## monoclinic Sc3AsTe3 (P2_1/m, monoclinic)
r2SCAN+rVV10 results
DOS at E_F with SOC: 0.11 per eV per atom

## 1T-platinum diselenide
r2SCAN+rVV10 results
DOS at E_F with SOC: 0.09 per eV per atom